With PBEsol at r2SCAN's lattice, we obtain for the Al(Ga)-O(i) complex in IGZO [No. 10] (C1-symmetry configuration with q = -2, row-wise Ga–Zn order) (remark: the structure may be metastable in r2SCAN) an average Al–O bond length over 3 bonds to the defect Al of 1.803 Å and an O–Ga bond length at the defect of 1.869 Å.

Calculations on Al on Si's site next to Al on Si's site in HfSiO4 [I41/amd] (charge 0, C1 symmetry) with HSE06 at r2SCAN's lattice yield an average Al–O bond length over 3 bonds to the defect Al of 1.704 Å and an O–O bond length at the defect of 1.451 Å.